Simulation summary

Task: estimate the HSE06 ΔSCF on r²SCAN+rVV10 geometries result for a C atom (in CF; bonded to F, and to O and Hf of the surface) of reacted CF2 (split into CF (on Hf and O) and F (on Hf)) on clean monoclinic HfO₂(-111) surface (surface coverage 0.76 nm⁻²) (remark: its lab check passed, but had no case like this; other products may be lower; less sure, as electrons probably drifted into a level that the hole pulls down).
Answer: C 1s core ionization energy (relative to the vacuum level of the surface with no adsorbate, calibrated using one experimental peak) 294.05 eV

Task: estimate the RPBE ΔSCF on r²SCAN+rVV10 geometries result for a C atom (bonded to 3 H and N; one of 6 alike) of intact adsorbed SiMe(NMe2)3 on adsorbate-free Cu(111) (surface coverage 1.14 nm⁻²) (remark: its lab check passed, but had no case like this; the hole is probably overscreened in this small cell).
Answer: C 1s binding energy (referenced to the Fermi level, calibrated to one measured line) 285.86 eV